AuAlSe$_2$ (R$\bar{3}$m); M06-SX; CBM effective mass 0.29 m_e